Calculated properties

We ran r2SCAN+rVV10 on the (301) tetragonal Ag2 As1 Rb1 S4 surface [I-42m, tetragonal] and found that its surface energy is 0.4 J m-2.